Simulation summary

glassy ZrSiO4, reaction Zr-O + H2O → Zr-OH + H-O of one molecule with one Zr-O bond, scission of one typical 1.99 Å bond, first shell of attacked Zr: 8 O, of departing O: 1 Si + 1 Zr, O-centered angle involving this bond 160° | transition-state theory on r2SCAN+rVV10 (remark: not checked against measurements; a learned potential made the glass; other bonds change too; includes the molecule's move from another atom, where it may react more easily; rough, as the saddle's unstable mode wasn't resolved; the attacked bond doesn't fully break; a higher saddle may lie on the way; no tunnelling or back reaction) | log₁₀(k0/s⁻¹) at 25 °C, with the zero-point term absorbed into the prefactor k0 12.6 | log₁₀(k0/s⁻¹) at 400 °C, with the zero-point term absorbed into the prefactor k0 12.8 | log₁₀(k0/s⁻¹) at 900 °C, with the zero-point term absorbed into the prefactor k0 13.0
amorphous phase of In-Ga-Zn-O with 2:1:1 cation stoichiometry, In atom (neighbours O at 2.07, 2.15, 2.18, 2.19 and 2.27 Å; nearest metal In at 3.15 Å; 2.11 Å from the defect) at an O vacancy (charge +1; the missing O was bonded to 2 In and 1 Ga; nearest metals In at 2.0 Å, In at 2.1 Å, Ga at 2.8 Å, Zn at 3.7 Å and Ga at 3.8 Å) | HSE06 on r2SCAN geometries (remark: not checked against measurements; a learned potential made the glass; this method's Ga and In couplings were 30 to 70% too small in two measured radicals; the isotropic part lacks core polarization; this form is never the stable one in HSE06) | A_iso(¹¹⁵In) 528 MHz | ¹¹⁵In hyperfine interaction along the principal axis of weakest coupling 503 MHz | principal value of A(¹¹⁵In) with the second-largest magnitude 503 MHz | principal value of A(¹¹⁵In) with the largest magnitude 577 MHz
a-Si3N4 slab terminated by NH2 (4.3 nm⁻²) and NH (4.3 nm⁻²), reaction Mo(CO)6 → Mo(CO)5* + CO at a full inhibitor layer of butanoic acid (bound by nPrCOOH + NH2* → C4H7O2* + NH3; 4.3 per nm²), in-plane cell area 1.16 nm², pressure of the gas 10 Pa | transition-state theory on rev-vdW-DF2//r2SCAN+rVV10 (remark: not checked against measurements; its edge-sharing tetrahedra may be unusually reactive; one patch of a glass that a learned potential made; the slab has a lower form; with estimated vibrations) | log10 of the net rate per site in s⁻¹ at 150 °C, ignoring competing reactions -27.5 | log10 of the net rate per site in s⁻¹ at 250 °C, ignoring competing reactions -22.3 | log10 of the net rate per site in s⁻¹ at 350 °C, ignoring competing reactions -18.8
Mo3Al (Pm-3n), free-standing [100] nanowire (d = 0.48 nm), 6 atoms/cell, cell formula Al2Mo4, 300 K, I ∥ wire axis | PBEsol + non-self-consistent spin-orbit coupling on rescaled r2SCAN geometries (remark: not checked against measurements) | Sharvin conductance 3.97 G₀ | ballistic Landauer conductance per cross-sectional area G/A 1.70 ×10¹⁵ S/m² | ratio of ballistic conductance per cross-sectional area to that of the bulk 3.06 | σ/σ_bulk (same constant τ) 4.70